Within rev-vdW-DF2, the surface step Co(CH3)Cl* + H* → CoCl* + CH4* on the Al/Co-terminated (110) face of CoAl (remark: the saddle is only one stage's, and another may be higher; DFT didn't follow the whole path) is found to have a TS Co···C distance (bond cleavage) of 2.01 Å, a C-H separation at the saddle point for the nascent bond of 1.51 Å, a TS imaginary mode frequency with a frozen slab (absolute value) of 725 cm⁻¹, a q_ads(TS), net Bader charge of -0.99 e and a ΔZPE‡ (forward) of 0.01 eV.
Within rev-vdW-DF2, the reaction Co(Cp)* → Co* + (Cp)* on Co/Si-terminated CoSi(100) (remark: a much lower path may exist; DFT didn't follow the whole path) is found to have a TS Co···C distance (bond cleavage) of 2.80 Å, a TS imaginary mode frequency with a frozen slab (absolute value) of 84 cm⁻¹, a q_ads(TS), net Bader charge of -0.43 e and a ΔZPE‡ (forward) of -0.09 eV.
Within rev-vdW-DF2, the reaction Co(Cp)* → Co* + (Cp)* on Si-terminated CoSi2(111) is found to have a TS Co···C distance (bond cleavage) of 2.69 Å, a TS imaginary mode frequency with a frozen slab (absolute value) of 23 cm⁻¹, a q_ads(TS), net Bader charge of -0.60 e and a ΔZPE‡ (forward) of -0.07 eV.
Within rev-vdW-DF2, the reaction CoCp(CO)* → Co(CO)* + (Cp)* on Co(0001) (remark: the saddle has no imaginary mode on a rigid slab; the barrier may be far too high, as the path may not begin at the reactant's lowest pose) is found to have a TS Co···C distance (bond cleavage) of 3.41 Å, a q_ads(TS), net Bader charge of -0.87 e and a ΔZPE‡ (forward) of -0.13 eV.